1. copper tin arsenide (CuSn2As3) (Cc), (010)-oriented surface: RPBE E_ads of CO (RPBE) -0.37 eV, E_ads of COOH (RPBE) -0.31 eV, ΔE_CO* − ΔE_COOH* calculated with RPBE -0.06 eV
2. barium palladium germanide (BaPdGe2) (Cmcm), (110)-oriented surface: RPBE E_ads of CO (RPBE) -0.55 eV